First-principles data

When TaSe2 (#194) (external pressure of 1 GPa) is calculated with LDA, the theoretical band gap is 0.00 eV. When TaSe2 (2H, P63/mmc) at ambient pressure is measured, the band gap is 0 eV (a metal, no gap).
We ran r2SCAN on Ge2Sb2Se2Te3 (Cm) (remark: doubtful: the gap is so narrow that the bands may be crossed or inverted) and found that its theoretical band gap is 0.14 eV.
We ran GW (G0W0@PBE) on SrTiO3 (#38) (-0.8% uniaxial deformation along [100]) (remark: doubtful: the cell may not be fully relaxed) and found that its theoretical band gap is 3.50 eV. Experimentally, unstrained SrTiO3 (cubic perovskite, Pm-3m) has a band gap of 3.2 eV.
When PbGe5C6 (#156) (constrained to the PbSi5C6 lattice) is calculated with PBEsol+D3, the theoretical band gap is 0.88 eV.